Computed values

crystal	space group	method	density of states within about 0.4 eV of the Fermi energy [states/eV per atom]	spin polarisation in the vicinity of the Fermi level [%]	maximum local spin moment [μB]
rhombohedral KPrS2	R-3m, #166	DFT-PBEsol	1.375	99.98	1.977